Ru₂ZnAl₃(101) surface (P4/mmm), film 11.7 angstroms in thickness by HSE06 => DOS near EF (about ±0.2 eV) 0.184 states/eV per atom
MnAl₂Ge(001) surface (Cmcm), film 3.9 angstroms in thickness by PBEsol+SOC => E_vac − EF 3.8 eV